A Zn atom (bonded to 5 O at 1.93 to 2.38 Å) in amorphous InGaZnO4 (defect-free, quenched sample 7) was studied in HSE06 on r²SCAN geometries (remark: such values missed their lab check; a learned potential made the glass), where its ⁶⁷Zn quadrupolar coupling constant C_Q equals 22.3 MHz.